DFT results

crystal	case	functional	n<sub>HB</sub> accepted from outer-shell waters
[MoO<sub>2</sub>(C<sub>2</sub>H<sub>2</sub>O<sub>3</sub>)(OH)(H<sub>2</sub>O)]⁻ in aqueous solution	octahedral, singlet, ligand bound by 1 alcohol O and 1 carboxyl O; ligand, in any protonation state: glycolate	B3LYP-D4/C-PCM with 12 explicit outer waters	7
aqueous [TaO(C2H4NO2)2(OH)(H2O)]	pentagonal bipyramidal, singlet, ligand bound by 2 amine N and 2 carboxyl O; ligand, in any protonation state: glycinate	B3LYP-D4/C-PCM with 12 explicit outer waters	7
[WO(C<sub>3</sub>H<sub>4</sub>O<sub>3</sub>)(OH)<sub>2</sub>(H<sub>2</sub>O)] in water	octahedral, singlet, ligand bound by 1 alcohol O and 1 carboxyl O; ligand, in any protonation state: L-lactate	B3LYP-D4/C-PCM with 12 explicit outer waters	5
[WO<sub>2</sub>(C<sub>6</sub>H<sub>4</sub>NO<sub>2</sub>)(OH)(H<sub>2</sub>O)] in water	octahedral, singlet, ligand bound by 1 carboxyl O and 1 ring N; ligand, in any protonation state: picolinate	B3LYP-D4/C-PCM with 12 explicit outer waters	4
[MoO<sub>2</sub>(C<sub>6</sub>H<sub>5</sub>O<sub>3</sub>)(OH)(H<sub>2</sub>O)] in water	octahedral, singlet, ligand bound by 1 carbonyl O and 1 phenolic O; ligand, in any protonation state: maltolate	B3LYP-D4/C-PCM with 12 explicit outer waters	3